Calculated properties

With r²SCAN, we obtain for RbInGeCl6 (P-1) a volume of 29.7 Å³ per atom.

With r²SCAN, we obtain for HfSnN$_2$ (hafnium tin nitride) (R3m, No. 160) a volume of 16.2 Å³ per atom.